Calculated properties

Formula & Space group & System & Method & Remark & Result \\
\hline
ordered CdS$_{0.2}$Te$_{0.8}$ & I-4m2 & - & PBEsol & - & V/N 32 Å3/atom \\
ScSbO$_{4}$ & Cmmm & uniaxially strained by +0.8% along [010] & PBEsol & - & E$_{strain}$ 0.532 meV per atom; uniaxial normal stress (compression negative) 2.174 GPa \\
full-Heusler Ba$_{2}$AuSb & - & (001) plane strained biaxially by +3% & M08-HX & - & theoretical lowest direct band-gap energy E$_{dir}$ 3.140 eV \\
Be$_{3}$Mn$_{3}$Se$_{4}$Te$_{2}$ & P3m1 & - & r2SCAN & not the ground state & formation energy from the elements -0.6 eV/atom \\